{"compound": "an interstitial O2 molecule in amorphous InGaZnO4 (cooled at 270 K/ps)", "system": "charge -2, as a peroxide ion, with O bonded to Zn at 2.08 Å, In at 2.21 Å, and O bonded to Zn at 2.06 Å, Zn at 2.11 Å, Ga at 2.13 Å", "method": "r²SCAN", "remark": "a learned potential made the glass", "O-O bond length [Å]": 1.490, "highest harmonic wavenumber of the defect's atoms, with the host held [cm-1]": 820, "mean Bader charge of that O [e]": -0.69}
{"compound": "initially bare InP(110), after adsorbing 2.0 HBr per nm²", "system": "removal of one surface atom as InBr(g), 1.47 nm² cell", "method": "r²SCAN+rVV10", "remark": "not checked against measurements; an upper bound", "removal energy (at the easiest site found, with any ligands taken from the surface) [eV]": 3.12}
{"compound": "amorphous Si3N4 surface with 4.3 NH2 nm⁻² and 4.3 NH nm⁻²", "system": "reaction NH2* + CF3C2H4SH → C3H4F3S* + NH3, cell footprint 1.16 nm², gas pressure set to 10 Pa", "method": "transition-state theory on rev-vdW-DF2//r²SCAN+rVV10", "remark": "this method missed its lab check on sticking probabilities; its edge-sharing tetrahedra may be unusually reactive; one patch of a glass that a learned potential made; the slab has a lower form", "log10 of the net rate per site in s⁻¹, ignoring competing reactions (150 °C)": -5.1, "log10 of the net rate per site in s⁻¹, ignoring competing reactions (250 °C)": -4.5, "log10 of the net rate per site in s⁻¹, ignoring competing reactions (350 °C)": -4.0, "log10 of the net rate per site in s⁻¹, ignoring competing reactions (450 °C)": -3.7}
{"compound": "gaseous Sr(OAc)2", "method": "PBE0-D3(BJ)", "shortest Sr-O distance (centre to ligand) [Å]": 2.421, "longest Sr-O distance (centre to ligand) [Å]": 2.424, "intrinsic atomic orbital charge on the central Sr [e]": 1.84, "Bader charge on the central Sr [e]": 1.70}
{"compound": "gaseous RuH(CO)3", "system": "name: tricarbonylhydridoruthenium", "method": "ωB97X-D3(BJ)", "lowest Hirshfeld spin population on one carbonyl ligand": 0.00, "highest Hirshfeld spin population on one carbonyl ligand": 0.01}
{"compound": "Y/Ta co-doped tetragonal HfO2 (P42/nmc) with 6.25% Y and 6.25% Ta on the cation sites", "system": "Hf28Y2Ta2O64 SQS supercell, one configuration, matched to the polar phase's (001) plane at -2% biaxial strain, own lowest-energy orientation", "method": "r²SCAN+rVV10", "remark": "the tetragonal cell is distorted, and is tetragonal only on average", "effective coordination number of O": 3.2, "mean bond length of O [Å]": 2.111}
{"compound": "C49 HfSi2", "system": "monocrystalline with (011) top facet, current flow along [100], zero surface specularity", "method": "r²SCAN + a Boltzmann size-effect model", "remark": "not checked against measurements; its bulk resistivity comes from a calculation that missed its lab check", "thin-film resistivity at 295 K (5 nm thick) [μΩ cm]": 40.0, "thin-film resistivity at 295 K (10 nm thick) [μΩ cm]": 27.7, "thin-film resistivity at 295 K (20 nm thick) [μΩ cm]": 20.8}
{"compound": "pristine Ru(0001)", "system": "C atom (in C14H16Ru; bonded to 3 C and Ru; one of 2 alike) of reacted Ru(EtCp)2 (split into C14H16Ru (on Ru) and 2 × H (on Ru)), adsorbed at an areal density of 0.99/nm²", "method": "PBEsol ΔSCF on r²SCAN+rVV10 geometries", "remark": "its lab check passed, but had no case like this; other products may be lower; the hole is probably overscreened in this small cell", "core-level C 1s binding energy (from the Fermi level, calibrated to one measured line) [eV]": 285.16}
{"compound": "clean (001) surface of monoclinic HfO2", "system": "ordered monolayer of the amine C12H27N (R-NH2 → RNH2*, R = dodecyl), 3.79 molecules/nm², 1 per cell", "method": "optB88-vdW on rev-vdW-DF2 geometries", "remark": "not checked against measurements", "reaction energy per molecule (from the uncoated surface and the gas, negative if favourable) [eV]": -2.98}
{"compound": "O_i defect in amorphous In-Zn oxide, cation ratio In:Zn = 5:1", "system": "at a site where it rests at charge 0 as a peroxide ion, with O bonded to In at 2.24 Å, In at 2.26 Å, In at 2.48 Å, and O bonded to Zn at 1.99 Å, In at 2.16 Å, In at 2.47 Å", "method": "HSE", "remark": "a learned potential made the glass; not checked against measurements, and a related check on crystals missed; a single hole may be bound too weakly; one site in one model; a lower form of another sort isn't counted", "effective correlation energy U [eV]": -1.12}
{"compound": "gaseous MoCl3(OtBu)", "system": "name: (tert-butoxo)trichloromolybdenum", "method": "ωB97X-D3(BJ)", "highest Hirshfeld spin population on one Cl atom": 0.13, "Hirshfeld spin population on the tert-butoxo ligand": 0.09}
{"compound": "loss of a C atom from CCN* to the Si-terminated CoSi2(111) surface, leaving CN* + C*", "method": "harmonic transition-state theory on rev-vdW-DF2", "remark": "this method missed its lab check on barriers; the surface itself rearranges", "log10 of the backward rate constant in s⁻¹ (300 °C, per site at unit coverages)": 9.0}
{"compound": "SiO2 on Si(110)", "system": "Si atom (bonded to 4 Si at 2.36 to 2.52 Å; 3.5 Å from the defect's centre; 8.5 Å into the Si from the interface) at a Si vacancy (charge 0; 6.7 Å into the Si from the interface) in a stack", "method": "HSE06 ΔSCF", "remark": "atoms' shifts narrowly missed their lab check; one small model of the interface; the frozen core made Si's shifts 12% too large in test molecules", "core-level Si 2p binding-energy shift (relative to the mean line inside the Si without the defect) [eV]": 0.17}
{"compound": "NCCHO* dissociation into HCO* and CN* on Cu(111)", "method": "RPBE//rev-vdW-DF2", "remark": "the reactant is unbound in this method, so this means little", "activation barrier from the adsorbed reactant [eV]": 0.84}
{"compound": "amorphous indium-gallium oxide (2:1 In:Ga)", "system": "108 O atoms, undefected host, quenched structure no. 1", "method": "r²SCAN", "remark": "not checked against measurements; a learned potential made the glass", "standard deviation over atoms of the initial-state O 1s shift [eV]": 0.33, "lowest initial-state O 1s binding-energy shift (relative to their mean) [eV]": -0.84, "highest initial-state O 1s binding-energy shift (relative to their mean) [eV]": 1.00}
{"compound": "Pd2Zn", "space_group": "Pnma", "method": "optB88-vdW//rev-vdW-DF2", "remark": "not checked against measurements; counts from a falsely ferromagnetic state of an element", "harmonic free energy of formation at 200 °C [eV/atom]": -0.450, "harmonic free energy of formation at 300 °C [eV/atom]": -0.448, "harmonic free energy of formation at 400 °C [eV/atom]": -0.446}
{"compound": "SiClCH3/Ni(111)", "method": "optB88-vdW//rev-vdW-DF2", "remark": "the same calculation in rev-vdW-DF2 missed its lab check", "formation energy (against CH4(g), SiH4(g), HCl(g) and H2(g)) [eV]": -2.05}
{"compound": "NiAl(110) bearing 4.3 Cl per nm² on the terrace", "system": "etch step *NiCl + *Cl → NiCl2(g) (the Ni is an adatom, and takes Cl from the terrace), 0.92 nm² supercell", "method": "r²SCAN+rVV10", "Ni-Cl distance at the transition state (a bond that the reaction forms) [Å]": 2.85, "Ni-Cl distance at the transition state (a bond that the reaction breaks, shorter of two) [Å]": 3.97, "Ni-Cl distance at the transition state (a bond that the reaction breaks, longer of two) [Å]": 5.73, "Al-Cl distance at the transition state (a bond that the reaction breaks) [Å]": 3.88, "lower bound on the transition state's imaginary frequency [cm-1]": 39}
{"compound": "NiBe", "space_group": "Pm-3m", "system": "r2SCAN structure", "method": "r²SCAN", "remark": "the lattice has imaginary phonons at 295 K in one or more functionals", "mean Fermi velocity [×10⁵ m/s]": 6.61}
{"compound": "wurtzite-type Al0.75Sc0.25N with indium substituted on 12.5% of the cation sites", "system": "fully relaxed, single Al30Sc12In6N48 SQS", "method": "HSE", "longitudinal sound speed along c at open circuit [km/s]": 8.46}
{"compound": "isolated system of one neutral phosphorus atom and one neutral osmium atom", "system": "Φ = V/V_C, with V_C the bare-nucleus Coulomb repulsion, lowest electronic state found", "method": "scalar-relativistic r²SCAN", "remark": "not checked against measurements", "screening function (0.6 Å apart)": 0.0321, "screening function (0.7 Å apart)": 0.0221, "screening function (0.8 Å apart)": 0.0154}
{"compound": "β-Ga2O3 (C2/m) with Ti on 2.5% of the Ga sites (9.5×10²⁰ cm⁻³)", "system": "periodic array of neutral dopants, site beside 6 O, at the undoped r2SCAN lattice, no spin-orbit coupling", "method": "LAK on r²SCAN geometries", "remark": "the same calculation in HSE06 missed its lab check; dopant states pin the Fermi level, so the carrier count is an estimate", "rise of the absorption edge (undoped host with as many electrons in rigid bands) [eV]": 0.127, "optical effective mass (undoped host with as many electrons in rigid bands) [m_e]": 0.287, "unscreened plasma energy (undoped host with as many electrons in rigid bands) [eV]": 0.371}
{"compound": "gaseous Ti(OEt)2⁻", "system": "doublet, anion of: diethoxotitanium", "method": "r²SCAN-D4//ωB97X-D3(BJ)", "electronic energy of the quartet relative to the doublet [eV]": 0.33}
{"compound": "a-SiO2 (4.1 OH/nm²)", "system": "reaction O-[C4H12NSi]* + Ru(dmpd)2 → O-Ru(dmpd)* + [C4H12NSi]dmpd (Ru(dmpd)2 = bis(2,4-dimethylpentadienyl)ruthenium) at a full inhibitor layer of bis(dimethylamino)dimethylsilane (bound by SiMe2(NMe2)2 + H* → SiC4H12N* + C2H7N; 2.1 per nm²), less one molecule per cell,, cell footprint 1.45 nm², gas pressure set to 10 Pa", "method": "transition-state theory on HSE06-D3(BJ)//r²SCAN+rVV10", "remark": "not checked against measurements; from a constrained structure, not a true saddle; one patch of a glass that a learned potential made; the final products' energy is unknown; the reference layer relaxed to a lower form; the slab has a lower form; with estimated vibrations", "log10 of the net rate per site in s⁻¹, ignoring competing reactions (150 °C)": -49.9, "log10 of the net rate per site in s⁻¹, ignoring competing reactions (250 °C)": -40.7, "log10 of the net rate per site in s⁻¹, ignoring competing reactions (350 °C)": -34.3}